Simulation summary

TiTaNbN₃ (No. 156), at 9 GPa / PBEsol / average DOS within approximately ±0.2 eV of the Fermi level 0.416 states/eV per atom
Sb4S2TeSeCl4 (Cm) / HSE06+D3 / computed bandgap energy 1.81 eV
AgTlSiSe₄ (No. 82) / HSE06 / computed bandgap energy 1.58 eV
Cd₆S₂SeTe₃ (No. 156), -2.4% biaxial (101̄0) strain at constant perpendicular cell length / vdW-DF-cx (remark: doubtful: the gap is so narrow that the bands may be crossed or inverted) / computed direct gap E_g,dir 0.077 eV